Computed values

PBEsol predicts that HfVN$_2$ (P$\bar{6}$m2, #187) has a formation enthalpy of -1.39 eV atom⁻¹.

rev-vdW-DF2 gives a 2D form of HfSn$_3$S$_8$ (P$\bar{3}$m1, #164) (3-layer stack) an IP of 6.99 eV.

PBE+D3(BJ) predicts that a 2D form of Sn$_2$GeTe$_3$Se$_3$ (remark: doubtful: it includes the strain energy of another functional's geometry) has a formation enthalpy of -0.03 eV atom⁻¹.

PBE+D3 predicts that the S$_{\mathrm{i}}^{0}$ defect in ordered AlSe$_{0.5}$S$_{0.5}$ (P$\bar{6}$m2, #187) (+1.5% biaxial strain in the (0001) plane of the ordered structure, 32-atom supercell, referenced to the pure elements) (remark: doubtful: it includes the strain energy of another functional's geometry) has a defect formation enthalpy ΔH$_f$ of -0.86 eV.

PBE+D3(BJ) gives I substituting for S (next to 2 Hf and 1 Ti) in Hf2TiS6 (C2/m) (1 in 18) a unit-cell edge length a of 13.16 Å, a cell parameter along the b axis of 3.539 Å, a unit-cell parameter c of 8.482 Å, an average bond length at the dopant site (3 nearest neighbors) of 2.882 Å and a ΔV$_{atom}$/V$_{atom}$ of 3.590 %.

HSE06 predicts that Bi substituting for Sr (14-fold site) in anti-Ruddlesden-Popper Sr4Sb2O (I4/mmm) (5% Bi) has a computed max. energy gap near E$_F$ of 0.933 eV.

PBE gives Fe$_3$Pt$_2$Ni$_3$ (P$\bar{4}$m2, #115) a formation enthalpy of -0.15 eV atom⁻¹.

PBEsol gives the W$_{\mathrm{Ta}}$ defect in Ta$_2$O$_5$ (Cmmm, #65) (dopant: W, 25%) a unit-cell edge length a of 3.837 Å, a cell parameter along the b axis of 12.95 Å, a unit-cell parameter c of 3.851 Å, an average bond length at the dopant site (6 nearest neighbors) of 1.951 Å and a ΔV$_{atom}$/V$_{atom}$ of -1.109 %.